DFT results

Task: estimate the PBEsol result for S on the O site (S_O) in rhombohedral IrCa₄O₆ (R3̄c) (1/24 substitution).
Answer: total magnetization of the cell 4 μB and highest spin magnetic moment among all atomic sites 0.521 μB